Simulation summary

When La$_4$Ni$_3$O$_{10}$(103) surface (I4/mmm) (O termination above NiO and, on the other side, NiO termination above O) is calculated with r2SCAN, the average surface energy is 1.38 J m⁻² and the half the trace of the mean surface stress tensor (tensile positive) is 1.0 N/m.

When a neutral Se vacancy defect (VSe) in BaSe$_2$ (C2/c) (Se-rich regime) is calculated with r2SCAN+rVV10, the E$_f$ is 0.97 eV.

When LiEr$_3$Hg$_2$ (Cmmm) is calculated with r2SCAN, the D(E$_F$) with spin-orbit interaction is 0.88 per eV per atom.

We ran r2SCAN on the O–Se complex (OP–SeP) in zincblende InP (F$\bar{4}$3m) and found that its metastable (+2/+1) charge transition level above the VBM is 0.61 eV.

When a Cl vacancy defect (VCl) in NbSeCl$_3$ (P2/c) (4g site at (0.36, 0.29, 0.07)) is calculated with r2SCAN+rVV10 with HSE06 band edges, the (+1/0) charge transition level above the VBM is 0.76 eV and the (+1/0) charge transition level below the CBM is 1.06 eV.

We ran r2SCAN on LaZn$_2$AlGe(100) surface (P4/nmm) (LaZn$_2$AlGe termination above LaZn$_2$AlGe) and found that its surface energy σ is 1.11 J m⁻².

When a neutral Ni vacancy defect (VNi) in PrNiZn (P$\bar{6}$2m) (2d site at (1/3, 2/3, 0.5), Ni-rich limit) is calculated with r2SCAN, the formation energy before geometry optimization is 0.37 eV and the change in net magnetisation with 4f moments omitted is 0.0 μB.

We ran r2SCAN on the (010) surface of TmNiSi2 (Cmcm) (ending in Si over Tm) and found that its directionally averaged tensile surface stress is 0.9 N/m.

When Co at infinite dilution in CrB-type VB is calculated with r2SCAN (remark: it replaces V; with a chemical potential of -1.21 eV for the replaced atom), the heat of solution ΔH$_{sol}$ from the pure element is 1.01 eV.

When an O vacancy defect (VO) in Sc$_2$In$_4$O$_9$ (P$\bar{3}$c1) (12g position, fractional coordinates 0.04, 0.36, 0.92, growth environment where the defect forms most readily) is calculated with r2SCAN with HSE06 band edges (remark: further charges may be stable), the formation energy at the VBM for charge state +2 is -3.62 eV, the formation energy at the VBM for charge state +1 is -0.98 eV and the formation energy at the VBM for charge state 0 is 1.79 eV.

When Cu migration by the vacancy mechanism in Cu2ZnSiS4 (Pmn21) (charge: 1, path: the easiest) is calculated with HSE06 on a learned potential's paths, the migration barrier E$_m$ is 0.88 eV.

When the vacancy–vacancy complex (VMo–VS) in 2H-MoS$_2$ is calculated with HSE06 (remark: shallow levels aren't counted), the most positive stable charge state is 0 e.

When an interstitial Ta atom ($\mathrm{Ta_{i}}$) in ZnTe (F$\bar{4}$3m) is calculated with r2SCAN+rVV10 with HSE06 band edges, the luminescence band width at room temperature for capture of a hole by the defect with charge +1 is 0.27 eV.

When migration of the Gd vacancy in GdAlO$_3$ perovskite (ion charge: 3, path: the easiest that leads in all three directions) is calculated with r2SCAN on a learned potential's paths, the activation energy for migration in all three dimensions is 4.53 eV.

When N replacing S (NS) in CsCuS$_4$ (P2$_1$2$_1$2$_1$) (crystallographic site 4a located at 0.15, 0.36, 0.85) is calculated with r2SCAN+rVV10 with HSE06 band edges, the zero-phonon line energy E$_{ZPL}$ for capture of a hole by the defect with charge -1 is 1.64 eV, the E$_{rel}$ (h⁺ capture at q = -1) is 0.52 eV, the average phonon energy ⟨ħω⟩ for hole trapping at a defect of charge -1 is 34 meV, the lower-bound estimate of the Huang–Rhys parameter S for hole trapping in charge state -1 is 15.0, the classical energy barrier for hole capture by multiphonon emission at charge -1 is 0.61 eV and the emission peak energy for radiative hole capture in charge state -1 is 1.12 eV.

When a random solid solution of Zn$_{0.25}$Mn$_{0.75}$Pd (P4/mmm) is calculated with r2SCAN, the mean absolute spin magnetic moment within Mn atomic spheres is 4.11 μB.

We ran HSE06 on KLi$_2$BO$_3$(011) surface (Pnma) (K termination above Li and O, from the bulk band edges) and found that its ionization potential is 3.63 eV.

When the Y–H complex ($\mathrm{Y_{Hf}}$–$\mathrm{H_{i}}$) in ordered Hf$_{0.5}$Zr$_{0.5}$O$_2$ (Pc) (ordered alloy) is calculated with r2SCAN, the (+1/0) charge transition level above the VBM is -0.14 eV and the (0/-2) charge transition level above the VBM is 3.19 eV.

When Sb replacing Si (SbSi) in Fe$_3$Al$_2$Si$_3$ (P$\bar{1}$) (atomic position 2i: 0.46, 0.59, 0.65) is calculated with r2SCAN with HSE06 band edges, the ZPL (e⁻ capture at q = +1) is 0.58 eV, the Franck-Condon shift d$_{FC}$ for capture of an electron by a center of charge +1 is 0.10 eV, the vertical emission energy for radiative electron capture by the +1 state is 0.48 eV and the luminescence band width at room temperature for capture of an electron by the defect with charge +1 is 0.17 eV.

When S replacing P (SP) in B$_6$P (R$\bar{3}$m) (defect formation energy minimized over growth conditions) is calculated with r2SCAN with HSE06 band edges, the formation energy at the VBM for charge state +1 is -0.50 eV, the formation energy at the VBM for charge state 0 is 1.24 eV and the formation energy at the VBM for charge state -1 is 4.16 eV.

We ran HSE06 on a vacancy of Ga next to a vacancy of O in InGaZnO4 (P2/m) (an ordered alloy) (remark: shallow levels aren't counted) and found that its minimum stable defect charge q is -1 e.

When a random solid solution of Ti$_3$Ga$_{0.5}$Ge$_{0.5}$C$_2$ (P6$_3$/mmc) is calculated with r2SCAN, the cell volume per atom is 12.4 Å³ per atom.

We ran r2SCAN with HSE06 band edges on N on Ga's site in GaAl2N3 (Cc) and found that its number of singly occupied orbitals in the +2 charge state is 0.00, its number of singly occupied orbitals in the +1 charge state is 1, its number of singly occupied orbitals in the 0 charge state is 0.00, its number of singly occupied orbitals in the -1 charge state is 1 and its number of singly occupied orbitals in the -2 charge state is 0.00.

We ran r2SCAN on a random solid solution of Gd$_{1.25}$Y$_{0.75}$O$_3$ (Ia$\bar{3}$) and found that its mean nearest-neighbour Y–O distance is 2.29 Å and its mean nearest-neighbour Gd–O distance is 2.32 Å.